Q: What does r2SCAN+U give for VOF (space group #10)?
A: The formation energy is -2.80 eV per atom.